{"compound": "Cd2Hg2S3Se", "space_group": "Pmm2", "method": "LDA", "bulk modulus [GPa]": 62}
{"compound": "NiIr3", "space_group": "Pm-3m", "method": "PBEsol", "bulk modulus [GPa]": 339}
{"compound": "Fe3Co4Ni5 intermetallic", "space_group": "Pm", "method": "EAM (force field)", "bulk modulus [GPa]": 160}
{"compound": "zinc(II) oxide", "space_group": "F-43m", "method": "PBE", "bulk modulus [GPa]": 129, "experimental value": "ZnO (hexagonal, P63mc): bulk modulus = 143 GPa (293 K, polycrystal average from single-crystal data)"}